BLYP gives the (001) surface of Cs3H2F (Immm) (13.0 Å film) an ionization energy of 2.46 eV.